| formula | case | theory | remark | segregation energy from its most stable site in bulk Ru, mean per solute atom (negative if bound) [eV] |
|---|---|---|---|---|
| Cl at the asymmetric 70° grain boundary (10 -6 -4 1)/(8 -6 -2 -9) in hcp Ru | lowest arrangement found, 1.99 solute atoms per nm² | PBEsol | not checked against measurements; the solute changed the boundary's structure | -3.25 |